{"formula": "cubic Y12Ni6Pb (110) surface", "sg": "No. 204", "xc": "r2SCAN meta-GGA", "vacuum work function [eV]": 3.50}
{"formula": "tetragonal LuIrPtSi2 (101) surface", "sg": "No. 129", "xc": "r2SCAN meta-GGA", "vacuum work function [eV]": 3.93}
{"formula": "Ta3NiB3", "sg": "Cmcm", "case": "(001) surface, no spin", "xc": "r2SCAN meta-GGA", "vacuum work function [eV]": 4.40}
{"formula": "orthorhombic YWC2 (103) surface", "sg": "No. 62", "xc": "r2SCAN meta-GGA", "vacuum work function [eV]": 3.36}
{"formula": "ZrIrZn", "sg": "Cmcm", "case": "(130) surface", "xc": "r2SCAN meta-GGA", "vacuum work function [eV]": 3.90}
{"formula": "A15 Mo3Si", "sg": "Pm-3n", "case": "(210) surface", "xc": "r2SCAN meta-GGA", "vacuum work function [eV]": 4.43}
{"formula": "trigonal Mn5Co6Ga (01-12) surface", "sg": "No. 164", "xc": "r2SCAN meta-GGA", "vacuum work function [eV]": 4.07}
{"formula": "hexagonal Zr5ZnSn3 (0001) surface", "sg": "No. 193", "xc": "r2SCAN meta-GGA", "vacuum work function [eV]": 3.43}